Calculated properties

Compound	Space group	Theory	Calculated band gap [eV]
Sr2RuPt3Si4	P-4m2	r2SCAN	0.00